Computed values

crystal	system	functional	remark	result
Ga₆Te₃SeS₂	neutral gallium vacancy defect (next to 1 Ga and 3 Te) in a sheet, periodic cell with 36 atoms	DFT (PBEsol)	doubtful	work function 5.29 eV
pyrolusite (MnO₂)	(001) facet, 4.3 Å thick film	DFT (PBE)	not the ground state	density of states within about 0.2 eV of the Fermi level 0.744 states/eV per atom; largest spin moment on one atom 2.576 μB